First-principles data

Task: estimate the r2SCAN meta-GGA result for silver-site gold in L21 ScAg2In (1 out of 16).
Answer: substitution energy -0.77 eV

Q: What does r2SCAN meta-GGA give for the (11-20) surface of InGa4As3Sb2 (R3m) (8.4 Å film)?
A: The surface energy is 0.55 J/m2.

Task: estimate the r2SCAN meta-GGA result for BaAlP2O8 (P-3m1).
Answer: density of states within about 0.4 eV of the Fermi level 0.500 states/eV per atom, shear modulus (Hill average) 48.40 GPa, Young's modulus (Hill average) 121.9 GPa, elastic constant C11 208.5 GPa, elastic constant C12 91.10 GPa and elastic constant C13 40.53 GPa

Q: What does HSE06 hybrid DFT give for a (11-20)-oriented surface of trigonal TlMnVCl6 (#149) (slab thickness = 9.5 Å)?
A: The calculated band gap is 2.45 eV.

Q: What does HISS+SOC give for monoclinic BaSnNb2O8 (#12)?
A: The calculated band gap is 6.78 eV.

Q: What does DFT-LDA give for a sheet of SnGeS2Se2 (Cm) (1 layer)?
A: The hole mass (harmonic mean over directions) is 0.439 m_e.

Task: estimate the r2SCAN+SOC result for a (110)-oriented surface of orthorhombic Ru2AgCu3 (#38) (slab thickness = 4.4 Å).
Answer: work function 4.79 eV

Q: What does HSE06+D3(BJ) give for monoclinic MoReS3Se (#8) (remark: doubtful: it includes the strain energy of another functional's geometry)?
A: The energy of formation is -0.66 eV/atom.

Q: What does r2SCAN meta-GGA give for rhombohedral Zr2Nb2C3 (#166)?
A: The volume is 13.6 Å³/atom.

Task: estimate the r2SCAN meta-GGA result for N substituting for S (site 2 of 3) in Pb6S5Se (P-3m1) (1 in 15).
Answer: substitution energy 3.96 eV

Q: What does r2SCAN+D3(BJ) give for a (001)-oriented surface of orthorhombic TiPdSi (#62) (slab thickness = 3.7 Å)?
A: The work function is 3.77 eV.

Task: estimate the GGA-PBEsol result for a (110)-oriented surface of orthorhombic Cr3CAs (#63) (slab thickness = 11.2 Å) (remark: not the ground state; doubtful).
Answer: surface energy 2.12 J/m2

Q: What does PET-OMat-S (machine-learned potential) give for yttrium-site gadolinium (4-fold site) in tetragonal Y3Si2 (#127) (1 out of 18)?
A: The substitution energy is 0.16 eV.

Q: What does r2SCAN meta-GGA give for a neutral silicon monovacancy (next to 3 Si and 1 Sn) in rhombohedral Sn4GeSi3 (#160) (32-atom cell, chemical potentials of the pure elements)?
A: The defect formation energy is -0.33 eV.

Task: estimate the rigid-ion Morse (force field) result for trigonal MgSc2SnO6 (#164).
Answer: bulk modulus 153 GPa

Q: What does rVV10 give for silicon-site boron in monoclinic silicon ditelluride (#15) (1 out of 12)?
A: The substitution energy is 1.39 eV.

Task: estimate the MVS result for the (100) surface of CoTi2Si2 (P4/mbm) (11.8 Å film).
Answer: work function 4.12 eV

Task: estimate the PET-MAD-S 1.6 (machine-learned potential) result for selenium-site chlorine in rhombohedral Y8SiSe3S4 (#166) (1 out of 6).
Answer: substitution energy 0.93 eV

Q: What does GGA-PBEsol give for a (11-20)-oriented surface of rhombohedral Sc2SiSe (#166) (slab thickness = 5.7 Å)?
A: The work function is 3.94 eV.

Q: What does r2SCAN meta-GGA give for aluminum-site tin in orthorhombic Ni4Cu3Al (#25) (1 out of 4)?
A: The density of states within about 0.4 eV of the Fermi level is 0.783 states/eV per atom.

Task: estimate the BEEF-vdW result for tin-site aluminum in rhombohedral SnZrCl6 (#148) (1 out of 4).
Answer: net spin moment of the cell 0.998 μB and largest spin moment on one atom 0.194 μB

Q: What does vdW-DF3-opt2 give for a (11-20)-oriented surface of trigonal HfPt2O6 (#162) (slab thickness = 10.4 Å)?
A: The electron affinity is 6.32 eV.

Q: What does rMS-RPBEl give for a neutral gold monovacancy in tetragonal Pd5AuAs (#123) (28-atom supercell)?
A: The density of states within about 0.4 eV of the Fermi level is 0.671 states/eV per atom.

Q: What does GGA-PBEsol give for aluminum-site gallium in rhombohedral Ce3AlC (#166) (1 out of 7)?
A: The substitution energy is -0.36 eV.